DFT results

We ran r2SCAN + SOC on In₂SiO₅ (Pnnm, #58) and found that its valence spin splitting is 0.00 meV, its valence spin splitting coefficient α is 0.00 eV Å, its conduction spin splitting is 0.00 meV and its conduction spin splitting coefficient α is 0.00 eV Å.